DFT results

wurtzite ZnO co-doped with Na (4.17% of cation sites) and Y (4.17% of cation sites), σ = 0, monodomain, single SQS configuration, Zn44Na2Y2O48; GGA-PBEsol (remark: not checked against measurements); piezoelectric stress constant e33: 1.46 C/m²; piezoelectric stress constant e31: -0.64 C/m²; piezoelectric stress constant e15: -0.48 C/m²; piezoelectric modulus e31,f of a laterally clamped film: -1.49 C/m²